Calculations on indium orthotantalate (space group C2/m, #12) (uniaxial [010] strain of +1.5%) with RS-DDH yield a theoretical direct band gap of 6.495 eV.
Calculations on BaS2 (space group I4/mcm) (+1% biaxial strain in the (001) plane) with r2SCAN yield a lattice strain Δd/d_0 of the (001) planes of -0.650 %.
With PBEsol+U, we obtain for MoVNbO8 (space group Cm, #8) an electron effective mass m* of 1.10 m0.
With optPBE-vdW, we obtain for TeSe2 (space group R-3m, #166) (uniaxial [1-100] strain of +0.5%) a strain energy per atom of 0.119 meV/atom and a uniaxial tensile stress (negative in compression) of 0.292 GPa.
Calculations on SnAl3Sr2 (space group R-3m, #166) with r2SCAN yield a density of states N(E) averaged over approximately E_F ± 0.2 eV of 0.407 states/eV per atom, a Drude plasma energy ħω_p averaged over directions of 4.694 eV, a Drude ħω_p (ab-plane component) of 4.715 eV, an unscreened plasma frequency along c of 4.654 eV, a direction-averaged resistivity scaling figure of merit (ρ_0λ) of 16.27 10⁻¹⁶ Ω m² and a ρ_0λ within the basal plane of 16.27 10⁻¹⁶ Ω m².
Calculations on LaRb3Br6 (space group C2/m, #12) with r2SCAN yield a mean distance between the Br site and its first-shell neighbors of 2.944 Å.
Calculations on Ag2O3 (space group Fdd2) with r2SCAN (remark: doubtful) yield an enthalpy of formation of 0.0 eV per atom. When it is measured, the formation enthalpy is 33.9 kJ/mol (298 K).
Calculations on layered hexagonal MoMgN2 (under +2.25% shear between [0001] and [11-20]) with r2SCAN yield a frequency of the lowest Γ-point optical mode (negative values denote imaginary frequencies) of 122.5 1/cm, an ε_∞ (isotropic average) of 11.17 and a static refractive index n(0) averaged over directions of 3.342.
With PBEsol, we obtain for Rb2YScSe2S2 (space group P2/m) a volume of 27 Å3/atom.
Calculations on Ni2ZrMg (space group Immm, #71) with r2SCAN+rVV10 yield a density of states N(E) averaged over approximately E_F ± 0.4 eV of 0.712 states/eV per atom.
With r2SCAN, we obtain for AlGa3P2As2 (space group R3m, #160) (under biaxial strain of +2% in the (11-20) plane) (remark: doubtful) a static k value of 12.
Calculations on BaCaCuGa (space group R3m) with r2SCAN yield a bulk resistivity at room temperature of 62 uOhm cm.
Calculations on La2Au (space group R-3m) with revTPSS (remark: doubtful: it includes the strain energy of another functional's geometry) yield an enthalpy of formation of -0.3 eV per atom.
With HSE06+D3(BJ), we obtain for Au3SF2 (space group Immm) (+0.8% uniaxial strain along [100]) a theoretical electronic band gap of 0.0 eV.
Calculations on TlAgS (space group Pnma, #62) with PET-OMAD-S (machine-learned potential) (remark: without LO-TO splitting) yield an ω_max(Γ) of 274 1/cm.
With HSE06, we obtain for BiBaO2I (space group Cmcm, #63) a max. Γ phonon freq. (computed cell) of 542.4 1/cm.
Calculations on magnesium telluride (space group F-43m, #216) with r2SCAN yield a lattice parameter a of 6.460 Å, a calculated density of 3.742 g/cm³, an average distance from each atom to its closest neighbor of 2.797 Å and an average distance from Te to its 4 nearest neighbors of 2.797 Å. Experimentally, MgTe (F-43m) has a = 6.42 Å (zincblende). Experimentally, MgTe (hexagonal, P63mc) has a density of 3.86 g/cm³.
Calculations on SrMgGa3 (space group I-4m2) with HSE12 yield a volume of 22 Å3/atom.
With PET-OMat-S (machine-learned potential), we obtain for BiHfTi2 (space group P4/mmm, #123) a frequency of the lowest Γ-point optical mode (negative values denote imaginary frequencies) of 93.05 1/cm.
With PBEsol, we obtain for Ni5Co (space group P2/m, #10) a density of states N(E) averaged over approximately E_F ± 0.4 eV of 1.339 states/eV per atom, a spin polarization around the Fermi energy of -70.01 %, a max. Γ phonon freq. (computed cell) of 308.8 1/cm and a largest atomic spin magnetic moment of 1.767 μ_B.
Calculations on Ga2InPd4Sc (space group P4/mmm, #123) with rev-vdW-DF2 yield a density of states N(E) averaged over approximately E_F ± 0.2 eV of 0.460 states/eV per atom.
With PET-MAD-S 1.6 (machine-learned potential), we obtain for AlGaPBi (space group Cc, #9) an incompressibility of 58 GPa.
With SevenNet-l3i5+D3(BJ) (machine-learned potential), we obtain for K2NaAuO (space group P4/mmm) (remark: without LO-TO splitting) an ω_max(Γ) of 413 1/cm.
Calculations on PdTiZr (space group P4/nmm, #129) (under biaxial strain of +0.8% in the (001) plane) with r2SCAN (remark: without LO-TO splitting) yield an ω_max(Γ) of 290 1/cm.